Simulation summary

[r2SCAN+rVV10] Ni3Ge (space group No. 194), Ge_Ni^{0} center, simulation box of 24 atoms: DOS near E_F (about ±0.4 eV) = 0.618 states/eV per atom
[DFT (r2SCAN)] SrMnNiGe2 (space group No. 119): DOS near E_F (about ±0.4 eV) = 0.477 states/eV per atom, spin polarization near the Fermi level = 23.98 %, largest local spin magnetic moment μ_spin = 3.632 μ_B
[DFT-LDA] NbW3S7Se (space group No. 156), Sb_S center (site 6 of 7), 1/21 substitution: DOS near E_F (about ±0.4 eV) = 0.351 states/eV per atom
[DFT (PBEsol)] PrO (space group No. 225): DOS near E_F (about ±0.4 eV) = 2.989 states/eV per atom, spin polarization near the Fermi level = 81.46 %, largest local spin magnetic moment μ_spin = 1.895 μ_B